Simulation summary

Within MACE-MPA-0 (machine-learned potential), CuAuAg7 (P312) is found to have a ΔEf of 0.0 eV/atom.

CaLa₂CSn (Cmmm, #65) was studied in MS-B86bl, where its N(E) within ~0.4 eV of EF equals 0.297 states/eV per atom.

The (110) surface of RhAuGa3 (C2/m) (4.4 Å film) was studied in DFT-HSE06 (remark: doubtful: it includes the strain energy of another functional's geometry), where its specific surface energy equals 0.9 J m-2.

Within evGW0@r2SCAN, MgCd₂S₃ (Cc, #9) is found to have a calculated electronic band gap of 3.2 eV.

The (11-20) surface of YAuSi (P-6m2) (4.3 Å film) was studied in DFT (LDA) (remark: doubtful: it includes the strain energy of another functional's geometry), where its specific surface energy equals 1.6 J m-2.

FrNa2P (Pmmn) was studied in PET-MAD-S 1.6 (machine-learned potential), where its bulk modulus K equals 20 GPa.

A sheet of ZrS2I2 (C2/m) (1 layer) was studied in rVV10, where its E_vac − E_VBM equals 6.2 eV.

Within MACE-MPA-0 (machine-learned potential), the (010) Cd₃SSe₂ surface (Cc, #9) (slab thickness = 19.1 Å) is found to have a specific surface energy of 0.3 J m-2.

Within vdW-DF-C09, Ti substituting for Y in LaYRu2Zn (Cm) (1 in 6) (remark: doubtful: it includes the strain energy of another functional's geometry) is found to have an energy of substitution of 0.9 eV.

Within DFT-r2SCAN, a nitrogen-for-sulfur substitution in a sheet of NiSeS (N doping level: 25%) (remark: doubtful) is found to have an out-of-plane distance between the outermost atoms of 6.815 angstrom and an areal strain based on area per atom of -1.963 %.

the (112̄0) ZnCd₃S₃Te surface (P3m1, #156) (slab thickness = 4.1 Å) was studied in DFT-HSE06, where its calculated Eg^dir equals 3.411 eV.

Within DFT-HSE06, a neutral Te vacancy (site 3 of 4) in MgCd3Se2Te2 (P3m1) (48-atom cell, from the pure elements) (remark: doubtful: it includes the strain energy of another functional's geometry) is found to have a defect formation energy of 3.7 eV.

A neutral nitrogen interstitial defect in Ir₆NbTi₅ (Immm, #71) (periodic cell with 24 atoms) was studied in r2SCAN+SOC (remark: doubtful: the average over energy may be far from the value at the Fermi level itself, and can even change the other way), where its N(E) within ~0.4 eV of EF equals 0.466 states/eV per atom.

Within DFT-PBEsol, the (010) surface of CoFe (Cmme) (4.0 Å film) is found to have a net spin moment of 2.3 Bohr magnetons per atom.

Within DFT-PBEsol, a neutral oxygen interstitial in Ca₆GeO₈ (Fm3̄m, #225) (vs. pure elements, 30 atoms/cell) is found to have a defect formation energy of 0.4 eV.

The (010) surface of Mg2Pd3Zn4 (C2/m) (7.8 Å film) was studied in DFT-r2SCAN, where its N(E) within ~0.2 eV of EF equals 0.324 states/eV per atom.